Formula; Symmetry; System; Method; Electronic density of states near the Fermi level (within about 0.4 eV) [states/eV per atom]
trigonal NbW3MoC5; P3m1; neutral vacancy on the C sublattice (site 2 of 5), periodic cell with 40 atoms; DFT (PBEsol); 0.294
tetragonal HfAlC2; P4/mmm; neutral vacancy on the Hf sublattice, periodic cell with 32 atoms; HSE06 hybrid DFT; 0.452